LAK on r2SCAN geometries gives an In atom (neighbours O at 2.09, 2.10, 2.13, 2.19 and 2.21 Å; H at 2.23 Å; nearest metal Ga at 2.95 Å; 2.23 Å from the defect) at an O vacancy holding two H (charge +1; as two H on metals; the missing O was bonded to 2 In, 1 Ga and 1 Zn; nearest metals Ga at 1.7 Å, Zn at 2.0 Å, In at 2.6 Å, In at 2.9 Å and Ga at 3.1 Å) in underdense amorphous InGaZnO₄ of density 5.53 g/cm³ (remark: a learned potential made the glass; the structure isn't a minimum in HSE06; the isotropic part lacks core polarization; this form is never the stable one in HSE06) an isotropic hyperfine constant A_iso of ¹¹⁵In of -64.2 MHz, a ¹¹⁵In A-tensor principal value (smallest by absolute value) of -52.1 MHz, a principal hyperfine parameter A_ii of ¹¹⁵In (second largest in magnitude) of -65.7 MHz and a principal hyperfine parameter A_ii of ¹¹⁵In (largest in magnitude) of -75.0 MHz.

DFT (r2SCAN) gives an In atom (neighbours O at 2.08, 2.14, 2.26 and 2.32 Å; H at 2.01 Å; nearest metal Ga at 2.96 Å; 2.01 Å from the defect) at an O vacancy holding one H (charge 0; as H on metal; the missing O was bonded to 1 In, 1 Ga and 1 Zn; nearest metals Ga at 1.8 Å, In at 2.1 Å, Zn at 2.5 Å, Ga at 2.9 Å and Zn at 3.1 Å) in amorphous In-Ga-Zn oxide (In:Ga:Zn = 1:2:1) (remark: not checked against measurements; a learned potential made the glass; it may ionize in a larger cell; this method's Ga and In couplings were 30 to 70% too small in two measured radicals; the isotropic part lacks core polarization; this form is never the stable one in HSE06) an isotropic hyperfine constant A_iso of ¹¹⁵In of 2118 MHz, a ¹¹⁵In A-tensor principal value (smallest by absolute value) of 2072 MHz, a principal hyperfine parameter A_ii of ¹¹⁵In (second largest in magnitude) of 2075 MHz and a principal hyperfine parameter A_ii of ¹¹⁵In (largest in magnitude) of 2208 MHz.

LAK on r2SCAN geometries gives an In atom (neighbours O at 2.11, 2.16, 2.20, 2.25, 2.25 and 2.26 Å; nearest metal Zn at 3.03 Å; 4.66 Å from the defect) at an O vacancy (charge +1; the missing O was bonded to 1 In, 1 Ga and 2 Zn; nearest metals Ga at 1.7 Å, Zn at 2.2 Å, In at 2.4 Å, Zn at 2.9 Å and Ga at 3.2 Å) in amorphous mixed oxide of indium, gallium and zinc in the atomic proportions 1:1:2 (remark: not checked against measurements; a learned potential made the glass; the isotropic part lacks core polarization; this form is never the stable one in HSE06) an isotropic hyperfine constant A_iso of ¹¹⁵In of 40.4 MHz, a ¹¹⁵In A-tensor principal value (smallest by absolute value) of 36.6 MHz, a principal hyperfine parameter A_ii of ¹¹⁵In (second largest in magnitude) of 37.0 MHz and a principal hyperfine parameter A_ii of ¹¹⁵In (largest in magnitude) of 47.7 MHz.

DFT (r2SCAN) gives an In atom (neighbours O at 2.03, 2.06, 2.08 and 2.14 Å; nearest metal Ga at 3.00 Å; 2.37 Å from the defect) at an O vacancy (charge +1; the missing O was bonded to 1 In and 2 Ga; nearest metals Ga at 1.5 Å, Ga at 1.9 Å, In at 2.4 Å, Ga at 3.5 Å and Ga at 3.5 Å) in amorphous oxide of In and Ga in the atomic ratio 1:2 (remark: not checked against measurements; a learned potential made the glass; this method's Ga and In couplings were 30 to 70% too small in two measured radicals; the isotropic part lacks core polarization; this form is never the stable one in HSE06) an isotropic hyperfine constant A_iso of ¹¹⁵In of 120 MHz, a ¹¹⁵In A-tensor principal value (smallest by absolute value) of 110 MHz, a principal hyperfine parameter A_ii of ¹¹⁵In (second largest in magnitude) of 111 MHz and a principal hyperfine parameter A_ii of ¹¹⁵In (largest in magnitude) of 138 MHz.

LAK on r2SCAN geometries gives an In atom (neighbours O at 2.03, 2.03, 2.07 and 2.29 Å; nearest metal Ga at 3.23 Å; 2.6 Å from the defect) at an O vacancy (charge +1; the missing O was bonded to 2 In and 1 Ga; nearest metals Ga at 1.9 Å, In at 2.2 Å, In at 2.6 Å, In at 3.5 Å and In at 3.7 Å) in amorphous mixed oxide of indium, gallium and zinc in the atomic proportions 3:1:1 (remark: not checked against measurements; a learned potential made the glass; it may ionize in a larger cell; the isotropic part lacks core polarization; this form is never the stable one in HSE06) an isotropic hyperfine constant A_iso of ¹¹⁵In of 183 MHz, a ¹¹⁵In A-tensor principal value (smallest by absolute value) of 182 MHz, a principal hyperfine parameter A_ii of ¹¹⁵In (second largest in magnitude) of 182 MHz and a principal hyperfine parameter A_ii of ¹¹⁵In (largest in magnitude) of 185 MHz.

DFT (r2SCAN) gives an In atom (neighbours O at 2.12, 2.22, 2.23, 2.26, 2.31 and 2.31 Å; nearest metal Zn at 3.17 Å; 4.57 Å from the defect) at an O vacancy (charge +1; the missing O was bonded to 3 In and 1 Ga; nearest metals In at 1.9 Å, In at 2.0 Å, Ga at 2.4 Å, In at 2.8 Å and Zn at 3.3 Å) in amorphous mixed oxide of indium, gallium and zinc in the atomic proportions 2:1:1 (remark: not checked against measurements; a learned potential made the glass; it may ionize in a larger cell; this method's Ga and In couplings were 30 to 70% too small in two measured radicals; the isotropic part lacks core polarization; this form is never the stable one in HSE06) an isotropic hyperfine constant A_iso of ¹¹⁵In of 168 MHz, a ¹¹⁵In A-tensor principal value (smallest by absolute value) of 165 MHz, a principal hyperfine parameter A_ii of ¹¹⁵In (second largest in magnitude) of 165 MHz and a principal hyperfine parameter A_ii of ¹¹⁵In (largest in magnitude) of 173 MHz.

DFT (r2SCAN) predicts that an In atom (neighbours O at 2.06, 2.23, 2.23, 2.25, 2.26 and 2.38 Å; nearest metal Zn at 3.00 Å; 2.68 Å from the defect) at interstitial H (charge 0; as H on metal; nearest metals Zn at 1.7 Å, Zn at 1.8 Å, In at 2.3 Å, In at 2.7 Å and Zn at 3.5 Å) in amorphous In-Zn oxide (In:Zn = 1:2) (remark: a learned potential made the glass; this method's Ga and In couplings were 30 to 70% too small in two measured radicals; the isotropic part lacks core polarization; this form is never the stable one in HSE06) has an isotropic hyperfine constant A_iso of ¹¹⁵In of -40.1 MHz, a ¹¹⁵In A-tensor principal value (smallest by absolute value) of -39.3 MHz, a principal hyperfine parameter A_ii of ¹¹⁵In (second largest in magnitude) of -40.2 MHz and a principal hyperfine parameter A_ii of ¹¹⁵In (largest in magnitude) of -40.7 MHz.

HSE06 on r2SCAN geometries predicts that an In atom (neighbours O at 2.09, 2.13, 2.15, 2.19, 2.24 and 2.47 Å; nearest metal In at 3.27 Å; 5.08 Å from the defect) at an O vacancy (charge +1; the missing O was bonded to 4 In; nearest metals In at 2.0 Å, In at 2.3 Å, In at 2.4 Å, In at 2.8 Å and In at 4.0 Å) in amorphous In2O3 (remark: not checked against measurements; a learned potential made the glass; it may ionize in a larger cell; this method's Ga and In couplings were 30 to 70% too small in two measured radicals; the isotropic part lacks core polarization; this form is never the stable one in HSE06) has an isotropic hyperfine constant A_iso of ¹¹⁵In of 105 MHz, a ¹¹⁵In A-tensor principal value (smallest by absolute value) of 99.0 MHz, a principal hyperfine parameter A_ii of ¹¹⁵In (second largest in magnitude) of 100 MHz and a principal hyperfine parameter A_ii of ¹¹⁵In (largest in magnitude) of 115 MHz.

DFT (r2SCAN) gives an In atom (neighbours O at 2.06, 2.12, 2.16, 2.17, 2.27 and 2.36 Å; nearest metal Ga at 3.06 Å; 4.3 Å from the defect) at an O vacancy holding one H (charge 0; as H on metal; the missing O was bonded to 1 In and 2 Ga; nearest metals Ga at 1.8 Å, In at 2.1 Å, Ga at 2.7 Å, Ga at 3.5 Å and Ga at 3.6 Å) in amorphous In-Ga oxide (In:Ga = 1:5) (remark: not checked against measurements; a learned potential made the glass; it may ionize in a larger cell; this method's Ga and In couplings were 30 to 70% too small in two measured radicals; the isotropic part lacks core polarization; this form is never the stable one in HSE06) an isotropic hyperfine constant A_iso of ¹¹⁵In of 174 MHz, a ¹¹⁵In A-tensor principal value (smallest by absolute value) of 173 MHz, a principal hyperfine parameter A_ii of ¹¹⁵In (second largest in magnitude) of 173 MHz and a principal hyperfine parameter A_ii of ¹¹⁵In (largest in magnitude) of 176 MHz.

LAK on r2SCAN geometries predicts that an In atom (neighbours O at 2.14, 2.15, 2.27 and 2.30 Å; nearest metal Zn at 3.29 Å; 2.18 Å from the defect) with the most spin in its sphere at an O vacancy (charge +1; the missing O was bonded to 1 In and 3 Zn; nearest metals In at 2.2 Å, Zn at 2.2 Å, Zn at 2.3 Å, Zn at 2.5 Å and Zn at 3.7 Å) in amorphous In-Ga-Zn oxide (In:Ga:Zn = 2:1:2) (remark: not checked against measurements; a learned potential made the glass; it may ionize in a larger cell; the isotropic part lacks core polarization; this form is never the stable one in HSE06) has an isotropic hyperfine constant A_iso of ¹¹⁵In of 4797 MHz, a ¹¹⁵In A-tensor principal value (smallest by absolute value) of 4720 MHz, a principal hyperfine parameter A_ii of ¹¹⁵In (second largest in magnitude) of 4726 MHz and a principal hyperfine parameter A_ii of ¹¹⁵In (largest in magnitude) of 4945 MHz.

LAK on r2SCAN geometries gives the metal with the most spin at an O vacancy (charge +1) in amorphous mixed oxide of indium, gallium and zinc in the atomic proportions 1:4:1 (remark: not checked against measurements; a learned potential made the glass; the isotropic part lacks core polarization; such forms are almost never the stable ones) an isotropic ¹¹⁵In hyperfine coupling (mean over 5 sites where that is In) of 5022 MHz, a minimum ¹¹⁵In a_iso across the 5 sites where that metal is indium of 1812 MHz, a Fermi-contact term of the ¹¹⁵In hyperfine interaction (highest value among 5 sites where that atom is In) of 8488 MHz and a scatter (1σ) of the isotropic ¹¹⁵In hyperfine coupling (over 5 sites where that is In) of 2673 MHz.

HSE06 on r2SCAN geometries predicts that an In atom (neighbours O at 2.08, 2.14, 2.16, 2.18 and 2.25 Å; nearest metal In at 3.27 Å; 4.51 Å from the defect) at an O vacancy (charge +1; the missing O was bonded to 2 In and 1 Ga; nearest metals In at 1.9 Å, In at 2.1 Å, Ga at 2.3 Å, In at 3.3 Å and In at 3.7 Å) in amorphous mixed oxide of indium, gallium and zinc in the atomic proportions 3:1:2 (remark: not checked against measurements; a learned potential made the glass; it may ionize in a larger cell; this method's Ga and In couplings were 30 to 70% too small in two measured radicals; the isotropic part lacks core polarization; this form is never the stable one in HSE06) has an isotropic hyperfine constant A_iso of ¹¹⁵In of 118 MHz, a ¹¹⁵In A-tensor principal value (smallest by absolute value) of 115 MHz, a principal hyperfine parameter A_ii of ¹¹⁵In (second largest in magnitude) of 116 MHz and a principal hyperfine parameter A_ii of ¹¹⁵In (largest in magnitude) of 124 MHz.

HSE06 on r2SCAN geometries predicts that an In atom (neighbours O at 2.09, 2.10, 2.20 and 2.25 Å; nearest metal In at 3.17 Å; 2.09 Å from the defect) with the most spin in its sphere at an O vacancy (charge +1; the missing O was bonded to 3 In; nearest metals In at 2.1 Å, In at 2.5 Å, In at 2.6 Å, In at 3.1 Å and In at 3.3 Å) in amorphous In-Zn oxide (In:Zn = 5:1) (remark: not checked against measurements; a learned potential made the glass; it may ionize in a larger cell; this method's Ga and In couplings were 30 to 70% too small in two measured radicals; the isotropic part lacks core polarization; this form is never the stable one in HSE06) has an isotropic hyperfine constant A_iso of ¹¹⁵In of 3795 MHz, a ¹¹⁵In A-tensor principal value (smallest by absolute value) of 3732 MHz, a principal hyperfine parameter A_ii of ¹¹⁵In (second largest in magnitude) of 3742 MHz and a principal hyperfine parameter A_ii of ¹¹⁵In (largest in magnitude) of 3910 MHz.

DFT (r2SCAN) gives an In atom (neighbours O at 2.11, 2.13, 2.17, 2.22 and 2.24 Å; nearest metal Ga at 3.10 Å; 4.09 Å from the defect) at an O vacancy (charge +1; the missing O was bonded to 2 In and 2 Ga; nearest metals In at 1.8 Å, Ga at 2.0 Å, In at 2.3 Å, Ga at 2.8 Å and Ga at 3.4 Å) in amorphous oxide of In and Ga in the atomic ratio 2:1 (remark: not checked against measurements; a learned potential made the glass; it may ionize in a larger cell; this method's Ga and In couplings were 30 to 70% too small in two measured radicals; the isotropic part lacks core polarization; this form is never the stable one in HSE06) an isotropic hyperfine constant A_iso of ¹¹⁵In of 209 MHz, a ¹¹⁵In A-tensor principal value (smallest by absolute value) of 207 MHz, a principal hyperfine parameter A_ii of ¹¹⁵In (second largest in magnitude) of 207 MHz and a principal hyperfine parameter A_ii of ¹¹⁵In (largest in magnitude) of 213 MHz.

DFT (r2SCAN) gives an In atom (neighbours O at 2.09, 2.11, 2.20, 2.25 and 2.32 Å; H at 2.00 Å; nearest metal In at 2.98 Å; 2.0 Å from the defect) at an O vacancy holding one H (charge 0; as H on metal; the missing O was bonded to 1 In and 2 Ga; nearest metals Ga at 1.8 Å, Ga at 1.9 Å, In at 2.2 Å, Ga at 3.5 Å and Ga at 3.8 Å) in amorphous mixed oxide of indium, gallium and zinc in the atomic proportions 2:3:1 (remark: not checked against measurements; a learned potential made the glass; this method's Ga and In couplings were 30 to 70% too small in two measured radicals; the isotropic part lacks core polarization; this form is never the stable one in HSE06) an isotropic hyperfine constant A_iso of ¹¹⁵In of -111 MHz, a ¹¹⁵In A-tensor principal value (smallest by absolute value) of -104 MHz, a principal hyperfine parameter A_ii of ¹¹⁵In (second largest in magnitude) of -113 MHz and a principal hyperfine parameter A_ii of ¹¹⁵In (largest in magnitude) of -117 MHz.

HSE06 on r2SCAN geometries gives an In atom (neighbours O at 2.07, 2.14, 2.19, 2.21, 2.22 and 2.42 Å; nearest metal Zn at 2.93 Å; 5.64 Å from the defect) at an O vacancy (charge +1; the missing O was bonded to 2 In and 2 Zn; nearest metals In at 2.0 Å, Zn at 2.1 Å, In at 2.2 Å, Zn at 2.6 Å and Ga at 3.6 Å) in amorphous mixed oxide of indium, gallium and zinc in the atomic proportions 5:1:6 (remark: not checked against measurements; a learned potential made the glass; this method's Ga and In couplings were 30 to 70% too small in two measured radicals; the isotropic part lacks core polarization; this form is never the stable one in HSE06) an isotropic hyperfine constant A_iso of ¹¹⁵In of 36.4 MHz, a ¹¹⁵In A-tensor principal value (smallest by absolute value) of 33.5 MHz, a principal hyperfine parameter A_ii of ¹¹⁵In (second largest in magnitude) of 33.8 MHz and a principal hyperfine parameter A_ii of ¹¹⁵In (largest in magnitude) of 41.8 MHz.

LAK on r2SCAN geometries predicts that an In atom (neighbours O at 2.07, 2.14, 2.15, 2.18 and 2.28 Å; H at 2.30 Å; nearest metal Zn at 2.97 Å; 2.3 Å from the defect) at an O vacancy holding two H (charge +1; as two H on metals; the missing O was bonded to 1 In and 3 Zn; nearest metals Zn at 1.9 Å, Zn at 2.1 Å, Zn at 2.2 Å, In at 2.4 Å and Zn at 3.0 Å) in amorphous In-Zn oxide (In:Zn = 1:3) (remark: a learned potential made the glass; the structure isn't a minimum in HSE06; the isotropic part lacks core polarization; this form is never the stable one in HSE06) has an isotropic hyperfine constant A_iso of ¹¹⁵In of -22.2 MHz, a ¹¹⁵In A-tensor principal value (smallest by absolute value) of -17.4 MHz, a principal hyperfine parameter A_ii of ¹¹⁵In (second largest in magnitude) of -24.3 MHz and a principal hyperfine parameter A_ii of ¹¹⁵In (largest in magnitude) of -25.0 MHz.

DFT (r2SCAN) gives an In atom (neighbours O at 2.04, 2.05, 2.11 and 2.14 Å; nearest metal Ga at 3.35 Å; 4.82 Å from the defect) at an O vacancy (charge +1; the missing O was bonded to 3 Ga; nearest metals Ga at 1.9 Å, Ga at 2.1 Å, Ga at 2.3 Å, Ga at 3.3 Å and In at 3.4 Å) in amorphous oxide of In and Ga in the atomic ratio 1:1 (remark: not checked against measurements; a learned potential made the glass; the structure isn't a minimum in HSE06; it may ionize in a larger cell; this method's Ga and In couplings were 30 to 70% too small in two measured radicals; the isotropic part lacks core polarization; this form is never the stable one in HSE06) an isotropic hyperfine constant A_iso of ¹¹⁵In of 145 MHz, a ¹¹⁵In A-tensor principal value (smallest by absolute value) of 142 MHz, a principal hyperfine parameter A_ii of ¹¹⁵In (second largest in magnitude) of 143 MHz and a principal hyperfine parameter A_ii of ¹¹⁵In (largest in magnitude) of 151 MHz.

HSE06 on r2SCAN geometries predicts that an In atom (neighbours O at 2.07, 2.12, 2.14, 2.16 and 2.26 Å; nearest metal Zn at 2.99 Å; 2.5 Å from the defect) at an O vacancy holding two H (charge +1; as two H on metals; the missing O was bonded to 2 In and 2 Zn; nearest metals Zn at 2.0 Å, In at 2.0 Å, Zn at 2.2 Å, In at 2.9 Å and Ga at 3.0 Å) in amorphous mixed oxide of indium, gallium and zinc in the atomic proportions 1:1:4 (remark: a learned potential made the glass; the structure isn't a minimum in HSE06; this method's Ga and In couplings were 30 to 70% too small in two measured radicals; the isotropic part lacks core polarization; this form is never the stable one in HSE06) has an isotropic hyperfine constant A_iso of ¹¹⁵In of -83.6 MHz, a ¹¹⁵In A-tensor principal value (smallest by absolute value) of -80.6 MHz, a principal hyperfine parameter A_ii of ¹¹⁵In (second largest in magnitude) of -83.5 MHz and a principal hyperfine parameter A_ii of ¹¹⁵In (largest in magnitude) of -86.6 MHz.

DFT (r2SCAN) gives an In atom (neighbours O at 2.04, 2.07, 2.11, 2.15 and 2.34 Å; nearest metal Ga at 3.25 Å; 5.06 Å from the defect) at an O vacancy (charge +1; the missing O was bonded to 1 In and 2 Zn; nearest metals In at 2.0 Å, Zn at 2.0 Å, Zn at 2.5 Å, In at 3.4 Å and In at 3.4 Å) in amorphous In-Ga-Zn oxide (In:Ga:Zn = 1:3:2) (remark: not checked against measurements; a learned potential made the glass; this method's Ga and In couplings were 30 to 70% too small in two measured radicals; the isotropic part lacks core polarization; this form is never the stable one in HSE06) an isotropic hyperfine constant A_iso of ¹¹⁵In of 50.3 MHz, a ¹¹⁵In A-tensor principal value (smallest by absolute value) of 49.7 MHz, a principal hyperfine parameter A_ii of ¹¹⁵In (second largest in magnitude) of 50.1 MHz and a principal hyperfine parameter A_ii of ¹¹⁵In (largest in magnitude) of 51.2 MHz.

DFT (r2SCAN) predicts that an In atom (neighbours O at 2.14, 2.19, 2.19, 2.19, 2.21 and 2.22 Å; nearest metal Zn at 3.28 Å; 3.43 Å from the defect) at interstitial H (charge 0; as H on metal; nearest metals Zn at 1.8 Å, In at 2.0 Å, Zn at 3.1 Å, In at 3.1 Å and Zn at 3.1 Å) in amorphous In-Ga-Zn oxide (In:Ga:Zn = 4:2:3) (remark: a learned potential made the glass; the structure isn't a minimum in HSE06; this method's Ga and In couplings were 30 to 70% too small in two measured radicals; the isotropic part lacks core polarization; this form is never the stable one in HSE06) has an isotropic hyperfine constant A_iso of ¹¹⁵In of -47.0 MHz, a ¹¹⁵In A-tensor principal value (smallest by absolute value) of -46.2 MHz, a principal hyperfine parameter A_ii of ¹¹⁵In (second largest in magnitude) of -46.8 MHz and a principal hyperfine parameter A_ii of ¹¹⁵In (largest in magnitude) of -48.0 MHz.

DFT (r2SCAN) gives an In atom (neighbours O at 2.03, 2.12, 2.14, 2.21 and 2.24 Å; nearest metal Zn at 3.04 Å; 4.92 Å from the defect) at an O vacancy holding one H (charge 0; as H on metal; the missing O was bonded to 2 In and 2 Zn; nearest metals In at 2.0 Å, Zn at 2.1 Å, In at 2.2 Å, Zn at 2.3 Å and Zn at 3.0 Å) in amorphous In-Zn oxide (In:Zn = 1:1) (remark: not checked against measurements; a learned potential made the glass; it may ionize in a larger cell; this method's Ga and In couplings were 30 to 70% too small in two measured radicals; the isotropic part lacks core polarization; this form is never the stable one in HSE06) an isotropic hyperfine constant A_iso of ¹¹⁵In of 71.0 MHz, a ¹¹⁵In A-tensor principal value (smallest by absolute value) of 61.0 MHz, a principal hyperfine parameter A_ii of ¹¹⁵In (second largest in magnitude) of 63.0 MHz and a principal hyperfine parameter A_ii of ¹¹⁵In (largest in magnitude) of 89.0 MHz.

DFT (r2SCAN) predicts that an In atom (neighbours O at 2.14, 2.16, 2.17, 2.18, 2.18 and 2.39 Å; nearest metal Ga at 3.02 Å; 5.08 Å from the defect) at an O vacancy (charge +1; the missing O was bonded to 3 In; nearest metals In at 1.7 Å, In at 2.2 Å, In at 2.3 Å, In at 3.2 Å and In at 3.6 Å) in amorphous In-Ga-Zn oxide (In:Ga:Zn = 10:1:1) (remark: not checked against measurements; a learned potential made the glass; this method's Ga and In couplings were 30 to 70% too small in two measured radicals; the isotropic part lacks core polarization; this form is never the stable one in HSE06) has an isotropic hyperfine constant A_iso of ¹¹⁵In of 52.8 MHz, a ¹¹⁵In A-tensor principal value (smallest by absolute value) of 50.5 MHz, a principal hyperfine parameter A_ii of ¹¹⁵In (second largest in magnitude) of 51.1 MHz and a principal hyperfine parameter A_ii of ¹¹⁵In (largest in magnitude) of 56.9 MHz.